compound, space group, functional, remark, top optical phonon [cm⁻¹]
KZrTe2, R3m, hybrid DFT (HSE06), without LO-TO splitting, 228
BaMn2Si2, I4/mmm, DFT (PBEsol), without LO-TO splitting, 377
Fe₂NiB₃ (iron nickel boride), R32, PET-OMat-S (machine-learned potential), without LO-TO splitting, 585
intermetallic FeCoPtAu₅, Pmm2, EAM (force field), without LO-TO splitting, 189